Simulation summary

Nb3Al (Pm-3n), free-standing 0.59 nm diameter [100] nanowire, 8 atoms per repeat, as Al2Nb6, 300 K, current along the wire | PBEsol on rescaled r2SCAN geometries (remark: not checked against measurements; functionals differ widely on its moments) | ballistic conductance: 4.41 G₀ | ballistic conductance per cross-sectional area: 1.28 ×10¹⁵ S/m² | ratio to the bulk's ballistic conductance per area: 1.33 | ratio to the bulk's conductivity (at the same constant relaxation time): 1.68 | share of the ballistic conductance in the majority spin channel: 51 %
Ru2Si (No. 62), isolated [010] nanowire with a diameter of 0.79 nm, made, 15 atoms per unit cell, composition Ru10Si5, T = 300 K, transport along the wire axis | r2SCAN meta-GGA (remark: not checked against measurements; magnetic here, unlike the bulk, perhaps spuriously; functionals differ widely on its moments) | ballistic conductance (Fermi level shifted by -0.2 eV): 4.27 G₀ | ballistic conductance (Fermi level shifted by -0.1 eV): 3.18 G₀ | ballistic conductance (Fermi level shifted by +0.1 eV): 3.23 G₀ | ballistic conductance (Fermi level shifted by +0.2 eV): 4.39 G₀
HfSi2 (Cmcm), free-standing 0.41 nm diameter [001] nanowire, 3 atoms per repeat, as HfSi2, 300 K, current along the wire | r2SCAN meta-GGA (remark: not checked against measurements; magnetic here, unlike the bulk, perhaps spuriously; functionals differ widely on its moments; another spin state competes; very sensitive to the Fermi level) | ballistic conductance: 1.26 G₀ | ballistic conductance per cross-sectional area: 0.733 ×10¹⁵ S/m² | ratio to the bulk's ballistic conductance per area: 1.76 | ratio to the bulk's conductivity (at the same constant relaxation time): 0.983 | share of the ballistic conductance in the majority spin channel: 60 %
Al3Ir (P63/mmc), free-standing 0.46 nm diameter [10-10] nanowire, 8 atoms per repeat, as Al6Ir2, 300 K, current along the wire | PBEsol + non-self-consistent spin-orbit coupling on rescaled r2SCAN geometries (remark: not checked against measurements; partly reconstructed from the ideal cut; run without spin, though it may be magnetic) | ballistic conductance (Fermi level shifted by -0.2 eV): 2.00 G₀ | ballistic conductance (Fermi level shifted by -0.1 eV): 2.05 G₀ | ballistic conductance (Fermi level shifted by +0.1 eV): 3.82 G₀ | ballistic conductance (Fermi level shifted by +0.2 eV): 3.18 G₀
HfN (Fm-3m), free-standing 0.43 nm diameter [111] nanowire, 10 atoms per repeat, as Hf5N5, 300 K, current along the wire | r2SCAN meta-GGA (remark: not checked against measurements; magnetic here, unlike the bulk, perhaps spuriously; not relaxed again in its lowest spin state; another spin state competes; a lower magnetic state may have been missed) | ballistic conductance (Fermi level shifted by -0.2 eV): 0.0322 G₀ | ballistic conductance (Fermi level shifted by -0.1 eV): 0.0007 G₀ | ballistic conductance (Fermi level shifted by +0.1 eV): 0.0003 G₀ | ballistic conductance (Fermi level shifted by +0.2 eV): 0.0132 G₀
Pt2Si (No. 139), isolated [001] nanowire with a diameter of 0.77 nm, made, 18 atoms per unit cell, composition Pt12Si6, T = 300 K, transport along the wire axis | r2SCAN meta-GGA (remark: not checked against measurements; magnetic here, unlike the bulk, perhaps spuriously; another spin state competes; very sensitive to the Fermi level) | ballistic conductance: 3.48 G₀ | ballistic conductance per cross-sectional area: 0.577 ×10¹⁵ S/m² | ratio to the bulk's ballistic conductance per area: 0.581 | ratio to the bulk's conductivity (at the same constant relaxation time): 0.129 | share of the ballistic conductance in the majority spin channel: 41 %
Ta2N (P-3m1), free-standing 1.15 nm diameter [2-1-10] nanowire, 24 atoms per repeat, as Ta16N8, 300 K, current along the wire | PBEsol on rescaled r2SCAN geometries (remark: not checked against measurements) | ballistic conductance (Fermi level shifted by -0.2 eV): 7.21 G₀ | ballistic conductance (Fermi level shifted by -0.1 eV): 6.32 G₀ | ballistic conductance (Fermi level shifted by +0.1 eV): 5.43 G₀ | ballistic conductance (Fermi level shifted by +0.2 eV): 7.17 G₀
Ta2Si (No. 140), isolated [100] nanowire with a diameter of 0.45 nm, made, 6 atoms per unit cell, composition Ta4Si2, T = 300 K, transport along the wire axis | PBEsol on rescaled r2SCAN geometries (remark: not checked against measurements) | ballistic conductance (Fermi level shifted by -0.2 eV): 1.99 G₀ | ballistic conductance (Fermi level shifted by -0.1 eV): 2.00 G₀ | ballistic conductance (Fermi level shifted by +0.1 eV): 1.87 G₀ | ballistic conductance (Fermi level shifted by +0.2 eV): 2.18 G₀
Al3Pt2 (No. 164), isolated [2-1-10] nanowire with a diameter of 0.76 nm, made, 12 atoms per unit cell, composition Al7Pt5, T = 300 K, transport along the wire axis | r2SCAN meta-GGA (remark: not checked against measurements; very sensitive to the Fermi level) | ballistic conductance (Fermi level shifted by -0.2 eV): 3.55 G₀ | ballistic conductance (Fermi level shifted by -0.1 eV): 2.48 G₀ | ballistic conductance (Fermi level shifted by +0.1 eV): 4.30 G₀ | ballistic conductance (Fermi level shifted by +0.2 eV): 3.73 G₀
Ta (Im-3m), free-standing 1.54 nm diameter [110] nanowire, 48 atoms per repeat, 300 K, current along the wire | RPBE on rescaled r2SCAN geometries (remark: not checked against measurements; functionals differ widely on its moments) | ballistic conductance: 11.6 G₀ | ballistic conductance per cross-sectional area: 0.476 ×10¹⁵ S/m² | ratio to the bulk's ballistic conductance per area: 0.282 | ratio to the bulk's conductivity (at the same constant relaxation time): 0.0934
AlTi (No. 123), isolated [001] nanowire with a diameter of 1.27 nm, made, hkl of the 4-atom cell, Al16Ti16 repeat unit (32 atoms), 300 K, longitudinal conduction | r2SCAN meta-GGA (remark: not checked against measurements; magnetic here, unlike the bulk, perhaps spuriously) | ballistic conductance (Fermi level shifted by -0.2 eV): 6.30 G₀ | ballistic conductance (Fermi level shifted by -0.1 eV): 5.67 G₀ | ballistic conductance (Fermi level shifted by +0.1 eV): 6.45 G₀ | ballistic conductance (Fermi level shifted by +0.2 eV): 6.85 G₀
Cu2Al3 (P-3m1), free-standing 0.99 nm diameter [10-10] nanowire, 38 atoms per repeat, as Al22Cu16, 300 K, current along the wire | PBEsol on rescaled r2SCAN geometries (remark: not checked against measurements; run without spin, though it may be magnetic) | ballistic conductance (Fermi level shifted by -0.2 eV): 3.36 G₀ | ballistic conductance (Fermi level shifted by -0.1 eV): 3.91 G₀ | ballistic conductance (Fermi level shifted by +0.1 eV): 3.46 G₀ | ballistic conductance (Fermi level shifted by +0.2 eV): 4.33 G₀